Simulation summary

Calculations on Ti on Si's site next to interstitial H in beta-Si3N4 (space group P63/m) (charge 0, spin 1/2, about Cs symmetry, nucleus: N with 2 Si at 1.67 Å and 1 Ti at 1.91 Å, 1.91 Å from the atom with the most spin) with HSE06 hybrid DFT yield a ¹⁴N HFC principal value A$_{ii}$ (lowest in magnitude) of -2.79 MHz, a ¹⁴N HFC principal value A$_{ii}$ (second largest in magnitude) of -4.99 MHz, a largest-magnitude principal value of the ¹⁴N hyperfine tensor of -6.79 MHz and a core spin-polarisation contribution to the ¹⁴N Fermi contact term of 0.07 MHz. Calculations on the Cr$_\text{Ga}$ defect in hexagonal GaN (charge +1, spin 1, about C3v symmetry, nucleus: N with 1 Cr at 1.88 Å and 3 Ga at 1.99 Å, 1.88 Å from the atom with the most spin, mean of 4 alike) with HSE06 hybrid DFT yield a ¹⁴N HFC principal value A$_{ii}$ (lowest in magnitude) of -3.50 MHz, a ¹⁴N HFC principal value A$_{ii}$ (second largest in magnitude) of -3.71 MHz, a largest-magnitude principal value of the ¹⁴N hyperfine tensor of -6.83 MHz and a core spin-polarisation contribution to the ¹⁴N Fermi contact term of 1.09 MHz. Calculations on the C$_\text{N}$ defect in w-AlN (charge +1, spin 1, about C1 symmetry, nucleus: N with 4 Al at 1.85 to 1.92 Å, 3.14 Å from the atom with the most spin, mean of 2 alike) with HSE06 hybrid DFT yield a ¹⁴N HFC principal value A$_{ii}$ (lowest in magnitude) of 0.31 MHz, a ¹⁴N HFC principal value A$_{ii}$ (second largest in magnitude) of 0.35 MHz, a largest-magnitude principal value of the ¹⁴N hyperfine tensor of 4.95 MHz and a core spin-polarisation contribution to the ¹⁴N Fermi contact term of -1.41 MHz. Calculations on the N$_\text{O}$ defect in monoclinic ZrO$_2$ (space group P2$_1$/c) (charge +2, spin 1/2, on the O site with 3 Zr at a mean 2.09 Å, about C1 symmetry, nucleus: N with 1 O at 1.38 Å and 2 Zr at 2.15 to 2.26 Å, part of the defect and with the most spin) with HSE06 hybrid DFT yield a ¹⁴N HFC principal value A$_{ii}$ (lowest in magnitude) of -5.74 MHz, a ¹⁴N HFC principal value A$_{ii}$ (second largest in magnitude) of -8.63 MHz, a largest-magnitude principal value of the ¹⁴N hyperfine tensor of 112 MHz and a core spin-polarisation contribution to the ¹⁴N Fermi contact term of -39.8 MHz. Calculations on the Va$_\text{N}$ defect in h-BN (space group P6$_3$/mmc) (at the measured lattice, charge 0, spin 1/2, about Cs symmetry, nucleus: N with 3 B at 1.44 to 1.45 Å, 3.94 Å from the atom with the most spin, mean of 2 alike) with HSE06 hybrid DFT yield a ¹⁴N HFC principal value A$_{ii}$ (lowest in magnitude) of 0.49 MHz, a ¹⁴N HFC principal value A$_{ii}$ (second largest in magnitude) of 0.52 MHz, a largest-magnitude principal value of the ¹⁴N hyperfine tensor of 1.26 MHz and a core spin-polarisation contribution to the ¹⁴N Fermi contact term of -0.16 MHz. Calculations on a Va$_\text{O}$-N$_\text{O}$ pair in ferroelectric orthorhombic HfO$_2$ (charge 0, spin 1/2, on the O site with 3 Hf at a mean 2.10 Å and the O site with 4 Hf at a mean 2.18 Å, about C1 symmetry, nucleus: N with 4 Hf at 2.07 to 2.21 Å, part of the defect, 4.47 Å from the atom with the most spin) with HSE06 hybrid DFT (remark: the electron may be partly the host's own) yield a ¹⁴N HFC principal value A$_{ii}$ (lowest in magnitude) of 2.59 MHz, a ¹⁴N HFC principal value A$_{ii}$ (second largest in magnitude) of 2.65 MHz, a largest-magnitude principal value of the ¹⁴N hyperfine tensor of 8.38 MHz and a core spin-polarisation contribution to the ¹⁴N Fermi contact term of -1.54 MHz. With HSE06 hybrid DFT, we obtain for an O$_\text{C}$-N$_\text{C}$ pair in 4H-SiC (4H polytype, charge 0, spin 1/2, on the hexagonal site of C and the quasi-cubic site of C, about Cs symmetry, nucleus: N with 3 Si at 1.78 to 1.79 Å, part of the defect, 2.73 Å from the atom with the most spin) (remark: this charge is never the stable one) a ¹⁴N HFC principal value A$_{ii}$ (lowest in magnitude) of 32.0 MHz, a ¹⁴N HFC principal value A$_{ii}$ (second largest in magnitude) of 32.0 MHz, a largest-magnitude principal value of the ¹⁴N hyperfine tensor of 40.3 MHz and a core spin-polarisation contribution to the ¹⁴N Fermi contact term of -2.10 MHz. With HSE06 hybrid DFT, we obtain for a H$_\text{i}$-P$_\text{Si}$ pair in Si$_2$N$_2$O (space group Cmc2$_1$) (charge +1, spin 1/2, about C1 symmetry, nucleus: N with 3 Si at 1.72 to 1.73 Å, 2.52 Å from the atom with the most spin) (remark: this charge is never the stable one) a ¹⁴N HFC principal value A$_{ii}$ (lowest in magnitude) of 3.92 MHz, a ¹⁴N HFC principal value A$_{ii}$ (second largest in magnitude) of 3.93 MHz, a largest-magnitude principal value of the ¹⁴N hyperfine tensor of 10.0 MHz and a core spin-polarisation contribution to the ¹⁴N Fermi contact term of -1.74 MHz.